Crystal & Symmetry & Functional & Density ρ [g/cm^3] \\
\hline
orthorhombic MnB$_2$O$_4$ & C222$_1$, orthorhombic & r2SCAN+U & 3.77 \\